DFT results

| Formula | Symmetry | Method | Result |
|---|---|---|---|
| rhombohedral Al₂GaO₆Sc | R3 | DFT (PBE) | shear modulus (Hill average) 97.57 GPa; Young's modulus (Hill average) 251.4 GPa; elastic constant C11 363.5 GPa; elastic constant C12 155.1 GPa; elastic constant C13 107.2 GPa |
| tetragonal MoN₂Ti | P4/mmm | MACE-MPA-0 (machine-learned potential) | shear modulus (Hill average) 79.70 GPa; Young's modulus (Hill average) 218.4 GPa; elastic constant C11 402.0 GPa; elastic constant C12 305.8 GPa; elastic constant C13 143.0 GPa; elastic constant C33 534.5 GPa |
| B1 cadmium oxide | - | PET-OMat-S (machine-learned potential) | shear modulus (Hill average) 42.56 GPa; Young's modulus (Hill average) 114.4 GPa; elastic constant C11 175.2 GPa; elastic constant C12 96.39 GPa; elastic constant C44 44.79 GPa; Poisson's ratio (Hill average) 0.344 |
| hexagonal NiSi₃Y₂ | P-6m2 | PET-OMat-S (machine-learned potential) | shear modulus (Hill average) 44.43 GPa; Young's modulus (Hill average) 115.1 GPa; elastic constant C11 162.0 GPa; elastic constant C12 98.42 GPa; elastic constant C13 55.97 GPa; elastic constant C33 123.1 GPa |
| Mg3ZnO4 | Cmmm | rigid-ion Morse (force field) | shear modulus (Hill average) 103.6 GPa; Young's modulus (Hill average) 259.1 GPa; energy relative to the R-3m structure 0.45 meV/atom; Poisson's ratio (Hill average) 0.251; longitudinal speed of sound in a polycrystal 8.352 km/s; transverse speed of sound in a polycrystal 4.817 km/s |
| tetragonal AlCuNi | I4mm | MACE-MPA-0 (machine-learned potential) | shear modulus (Hill average) 37.60 GPa; Young's modulus (Hill average) 103.8 GPa; elastic constant C11 149.1 GPa; elastic constant C12 147.1 GPa; elastic constant C13 128.9 GPa; elastic constant C33 203.2 GPa |
| GaAlN2 | P4/mmm | DFT (PBE) | shear modulus (Hill average) 172.3 GPa; Young's modulus (Hill average) 414.7 GPa; elastic constant C11 517.5 GPa; elastic constant C12 15.86 GPa; elastic constant C13 166.2 GPa |
| In7GaAsSb7 | R3m | PET-OMat-S (machine-learned potential) | shear modulus (Hill average) 17.11 GPa; Young's modulus (Hill average) 44.74 GPa; elastic constant C11 65.85 GPa; elastic constant C12 28.52 GPa; elastic constant C13 21.28 GPa; elastic constant C33 75.45 GPa |